Calculated properties

bare RuAl(110), surface Ru atom (bonded to H, 6 Al and 4 Ru, and to C and Ru of the adsorbate; 0.1 Å above the adsorbate-free surface's top heavy atom) beside intact adsorbed Ru(EtCp)2, coverage 1.00 per nm² by RPBE ΔSCF on r²SCAN+rVV10 geometries (remark: its lab check passed, but had no case like this; partly dissociated, with a bond stretched by over 18%; at best metastable, as a reacted form is lower) -> core-level Ru 3d5/2 binding-energy shift (relative to the substrate's own line) 0.28 eV